First-principles data

| compound | symmetry | system | theory | remark | result |
|---|---|---|---|---|---|
| c-silicon | - | nearest-neighbor Ge_Si–C_i pair, charge -1, spin 1/2, about Cs symmetry, nucleus: Si with 1 C at 1.80 Å, 2 Si at 2.32 Å and 1 Ge at 2.47 Å, 3.02 Å from the atom with the most spin | DD-PBE0 on HSE06 geometries | the isotropic part lacks core polarization | isotropic ²⁹Si hyperfine coupling a -64.9 MHz; axial ²⁹Si hyperfine coupling b (A∥ = a + 2b) -1.12 MHz |
| beta-gallium oxide | C2/m | Cu_Ga, Ga site in a shell of 6 O, mean radius 2.00 Å, charge states +1 and 0 with net moments of 3 μB and 2 μB respectively | DFT-HSE06 | - | mass-weighted displacement ΔQ between the charge states (+1/0) 2.26 amu^½ Å; largest displacement of an atom between the charge states (+1/0) 0.25 Å |
| bare GaP (110) surface | - | reaction SiH4(g) → SiH3* + H* (dissociative adsorption; SiH3 goes to the P atom and H to the Ga atom) at two bonded surface atoms (bare Ga and bare P), in-plane supercell area of 1.25 nm² | RPBE//r2SCAN+rVV10 | r2SCAN+rVV10 missed its lab check on barriers | activation barrier (from the adsorbed state) 1.26 eV; transition-state energy (relative to the separated reactants) 1.38 eV; reverse barrier 1.58 eV; overall barrier (largest rise from any state to a later one) 1.38 eV |
| NEt3 adsorbed on bare TiN(100) | - | undissociated, 0.86 molecules/nm² | r2SCAN+rVV10 | - | shortest bond from adsorbate N to surface Ti 2.61 Å; largest change in C-N bond length on adsorption 0.023 Å; largest change in C-H bond length on adsorption -0.014 Å |
| 5-coordinated surface site of ScF3 (100) | - | reaction Sc* + 3 F* + Ga(NMe2)3(g) → Sc vacancy + ScF2(NMe2)(g) + GaF(NMe2)2(g) at a top Sc atom (originally bonded to 5 F), surface area of 1.62 nm² per cell | r2SCAN+rVV10 | this method missed its lab check on which materials etch; the vacancy's form may be peculiar to r2SCAN+rVV10 | overall reaction energy per atom removed 5.89 eV |
| gaseous SiF(OH) | - | name: fluoro(hydroxo)silicon | B2GP-PLYP-D3(BJ)//ωB97X-D3(BJ) | not checked against measurements; more diffuse functions might bind the anion more; the ion is at best metastable | adiabatic electron affinity -0.09 eV; anion vertical detachment energy 0.14 eV |
| Si dangling bond with one Ge, one O and one Si neighbour near the interface of HfO2/SiO2 on (001)-oriented Si0.5Ge0.5 strained to Si | - | 0.7 Å into the Si0.5Ge0.5 from interface 1, the upper (001) face of Si0.5Ge0.5 against SiO2, total charge 0, reaction: Si• + H2 → Si-H + H | HSE06 + transition-state theory with a kT/h prefactor | one path at one site in one model; the released atom ends up bonded, not free; this method missed its lab check | log10 of the zero-point-corrected forward rate per second (at 125 °C) 2.8; log10 of the zero-point-corrected forward rate per second (at 400 °C) 7.2; log10 of the zero-point-corrected reverse rate per second (at 125 °C) 5.8; log10 of the zero-point-corrected reverse rate per second (at 400 °C) 8.9 |
| a single Co adatom on Co(0001) with In in a quarter of its top layer | - | - | RPBE | the adatom is metastable, as it's lower once it enters or rearranges the surface; the added element's arrangement is assumed | distance to the nearest Co atom (at its lowest site) 2.30 Å; height above the clean surface's outermost atom (at its lowest site) 0.74 Å; Bader charge (at its lowest site) -0.07 e; magnitude of its Hirshfeld spin moment (at its lowest site) 2.03 μB |
| transition state of the gas-phase reaction Al(CH3)3 + Si(OH)3(Si(OH)3) → Al(Si(OH)3)(CH3)2 + Si(OH)3(CH3) | - | singlet path, step 1 of 2; second reactant: a molecular model of an oxygen vacancy, which is an Si-Si bond; surface modeled: silica | ωB97X-D3(BJ) | another of the model's groups binds in the highest saddle, which may lie too low | Al-C distance (bond that the reaction breaks) 2.28 Å; Al-C Mayer bond order (bond that the reaction breaks) 0.53; Si-Si distance (bond that the reaction breaks) 2.29 Å; Si-Si Mayer bond order (bond that the reaction breaks) 0.90; Al-Si distance (bond that the reaction forms) 3.06 Å; Al-Si Mayer bond order (bond that the reaction forms) 0.03 |
| first transition state in the aqueous cleavage of the Si-Si bond of SiH(OH)2-SiH3 (a cluster model of silicon) by OH⁻ | - | 3 further explicit waters, etchant at 1 mol/L, associative path; at this point: Si-O forms and H transfer | B3LYP-D4/C-PCM | - | Si-Si distance (bond to the leaving group) 2.340 Å; magnitude of the imaginary frequency 138 cm-1; Si-O distance (forming bond) 2.435 Å; angle between the forming bond and the bond to the leaving group 76 degrees |
| pristine α-Al2O3(0001) | - | band of the torsion of CH3 bonded to Si (2 modes per cell) at the reacting site after the step SiMe3(NMe2) → SiMe3* + NMe2*, in-plane cell area of 1.4 nm² | DFT-PBEsol | not checked against measurements; the product may have lower forms | infrared intensity (per cell, field normal to the surface) 0.3 km/mol |
| amorphous InGaZnO4 cooled from the melt at 3 K/ps | - | O atom (bonded to 1 In and 2 Ga; 3.04 Å from the defect) at an O vacancy holding one H (charge +1; as H on metal; the missing O was bonded to 1 In, 1 Ga and 1 Zn; nearest metals In at 1.7 Å, Ga at 2.1 Å, Zn at 2.2 Å, Zn at 2.8 Å and Ga at 3.0 Å) | DFT-r2SCAN | not checked against measurements; a learned potential made the glass; without the cell's charged background, about 0.2 eV higher per unit of positive charge; with the core hole its sign may differ | initial-state O 1s binding-energy shift (relative to its element's mean in the defect-free film) 0.33 eV; initial-state O 1s binding-energy shift (relative to the same atom without the defect) 0.08 eV |
| NV8 | P4_2/mnm | - | optB88-vdW//rev-vdW-DF2 | not checked against measurements | formation energy -0.36 eV/atom |
| CsCl-type IrAl(110) carrying a lone H adsorbate in every surface cell | - | periodic surface cell of 101 Å² | DFT-r2SCAN | not checked against measurements; a wider cell would probably scatter more | fraction of reflected electrons that keep their in-plane wavevector 0.95; fraction of electrons reflected into another band 0.05 |
| amorphous indium gallium zinc oxide with an atomic ratio of In:Ga:Zn = 3:2:1 | - | O atom (bonded to 2 In and 2 Zn at 1.95 to 2.26 Å), quenched, defect-free, sample ID 1 | DFT-r2SCAN | such values missed their lab check; a learned potential made the glass; the sign means little, as η is near 1 | quadrupole coupling C_Q of ¹⁷O -1.00 MHz; field-gradient asymmetry η 0.97 |
| molybdenum disilicide (MoSi2) | I4/mmm | free-standing 1.81 nm thick (110) film, thickness 8 ML, temperature 300 K, current direction [1-1-1] | PBEsol on rescaled r2SCAN geometries | not checked against measurements | ballistic conductance per width (Fermi level shifted by -0.2 eV) 5.82 G₀/nm; ballistic conductance per width (Fermi level shifted by -0.1 eV) 5.08 G₀/nm; ballistic conductance per width (Fermi level shifted by +0.1 eV) 7.47 G₀/nm; ballistic conductance per width (Fermi level shifted by +0.2 eV) 7.15 G₀/nm |
| adsorbate-free Pt(111) | - | one impact of a neutral 14.3 eV Xe atom, incident angle 45° (0° = normal), undeflected path 1.08 Å from one Pt and 1.87 Å from a second, both in the topmost layer, sample at 0 K, frame with the highest force on the projectile | r2SCAN+rVV10 on r2SCAN geometries | not checked against measurements; one trajectory, not a mean | potential energy (relative to the slab at rest and the projectile far away) 5.75 eV |
| splitting of surface-bound PO into adsorbed oxygen and phosphorus atoms on Ru(10-15) | - | - | harmonic transition-state theory on RPBE//rev-vdW-DF2 | - | log10 of the forward rate constant in s⁻¹ (200 °C) 6.4; log10 of the forward rate constant in s⁻¹ (300 °C) 7.5; log10 of the forward rate constant in s⁻¹ (400 °C) 8.3; log10 of the backward rate constant in s⁻¹ (300 °C, per site at unit coverages) -0.8 |
| Ru_3 supported on α-cristobalite SiO2(101) at a surface NH2 coverage of 4.9 nm⁻² | - | - | r2SCAN+rVV10 | the surface is metastable, as it has a lower form; this method missed its lab check; reactions weren't searched for, so a lower one may exist | energy of a form that breaks surface bonds, relative to the lowest intact form -0.43 eV |
| normal spinel magnesium aluminate | - | Na_Al | DD-RSH-CAM | a charge may not be stable | zero phonon line (electron capture at charge -1) 5.99 eV; relaxation energy (electron capture at charge -1) 1.58 eV; mean phonon energy (electron capture at charge -1) 73 meV; lower bound on the Huang Rhys factor (electron capture at charge -1) 21.5; classical barrier to nonradiative capture (electron capture at charge -1) 3.09 eV; emission peak if radiative (electron capture at charge -1) 4.42 eV |
| the reaction CH2CC* → CHCC* + H* on Al/Ni-terminated NiAl(110) | - | - | optB88-vdW//rev-vdW-DF2 | the same calculation in rev-vdW-DF2 missed its lab check | activation barrier from the adsorbed reactant 1.30 eV |
| monoclinic (P21/c) ZrO2 with Al on 3.12% of the cation sites and Ta on 3.12% of the cation sites | - | stress-free, one quasi-random Zr30AlTaO64 cell | r2SCAN+rVV10 | - | effective coordination number of O 3.4; mean bond length of O 2.130 Å |
| molybdenum phosphide (MoP) | P-6m2 | free-standing 0.84 nm thick (10-10) film, 6 atomic layers thick, inequivalent surfaces, P-terminated top covered by an ordered hydrogen overlayer at 9.7 atoms nm⁻² | DFT-r2SCAN | - | density of states at the Fermi level (per atom of the conductor) 0.664 states/(eV atom) |
| wurtzite AlN co-doped with Ca (4.17% of cation sites) and Ge (4.17% of cation sites) | - | zero stress, one Al44Ca2Ge2N48 special quasirandom structure (SQS) | r2SCAN+rVV10 | - | volume per cation site 21.27 Å³; c/a ratio 1.601; mean internal parameter u 0.3819 |